Calculated properties

Q: What does DFT-PBEsol give for ordered Sn0.1Ge0.3Si0.6 (Imm2) (-3% biaxial strain in the (100) plane)?
A: The lowest optical phonon frequency at Γ (imaginary shown as negative) is 48.37 1/cm.

Q: What does r2SCAN+D3(BJ) give for BaLaScHfO6 (R3)?
A: The static εr is 17.3.

Q: What does DFT-HSE06 give for Y6AsPSe4 (C2/m)?
A: The mean atomic volume is 23.7 Å3/atom.

Q: What does DFT-HSE06 give for Ga6P5Sb (P3m1)?
A: The calculated bandgap is 0.28 eV.

Q: What does HSEsol give for SrCu2Ga3 (P6/mmm) (on the lattice of SrPd2Ga3)?
A: The calculated bandgap is 0.00 eV.

Q: What does DFT-r2SCAN give for Hf2CS (R3m) (remark: doubtful)?
A: The room-temperature resistivity is 36.2 μΩ-cm.

Task: estimate the GFN1-xTB (tight binding) result for ordered In0.8Al0.2P (I-4m2).
Answer: isotropic shear modulus μ (Hill approximation) 26.57 GPa, VRH Young's modulus 70.68 GPa, elastic constant C11 111.0 GPa, elastic constant C12 41.55 GPa, elastic constant C13 57.58 GPa and elastic constant C33 88.29 GPa

Task: estimate the PET-MAD-S 1.6 (machine-learned potential) result for AgCu2InSe4 (I-42m) (on the lattice of AgCd2InSe4).
Answer: lowest optical phonon frequency at Γ (imaginary shown as negative) 45.45 1/cm

Q: What does MACE-MPA-0 (machine-learned potential) give for MnPd7 (Fm-3m) (remark: not the ground state)?
A: The lowest optical phonon frequency at Γ (imaginary shown as negative) is 73.70 1/cm.

Task: estimate the SOGGA11 result for MgLa2TiO6 (R-3).
Answer: calculated minimum direct energy gap 3.476 eV

Task: estimate the DFT-HSE06 result for CaTiAu2Ge (I-4m2).
Answer: mean atomic volume 20.2 Å3/atom

Q: What does DFT-r2SCAN give for GaAl2As2Bi (Cm)?
A: The heat of formation is -0.34 eV/atom.

Q: What does DFT-r2SCAN give for rock-salt SrSe (Fm-3m) (-2.4% biaxial strain in the (001) plane)?
A: The calculated minimum direct energy gap is 3.111 eV.
Experimentally, unstrained SrSe (NaCl type, Fm-3m) has a smallest direct gap of 4.47 eV (single crystal, 2 K, direct gap at X point).

Q: What does PET-MAD-S 1.6 (machine-learned potential) give for Nb4AuSiC2 (P-6m2)?
A: The heat of formation is -0.55 eV/atom.

Task: estimate the PET-OMat-S (machine-learned potential) result for TaNb3C2N2 (P-6m2).
Answer: isotropic shear modulus μ (Hill approximation) 148.6 GPa, VRH Young's modulus 382.6 GPa, elastic constant C11 519.5 GPa, elastic constant C12 190.2 GPa, elastic constant C13 185.8 GPa and elastic constant C33 538.8 GPa

Q: What does MACE-MPA-0 (machine-learned potential) give for RuNi3Al4 (P4/mmm)?
A: The elastic constant C44 is 106.8 GPa, the polycrystalline Poisson's ratio ν (Hill average) is 0.288, the longitudinal wave speed cL in a polycrystal is 6.713 km/s, the transverse acoustic velocity vT in polycrystalline form is 3.663 km/s and the Debye temperature from elastic constants is 524.4 K.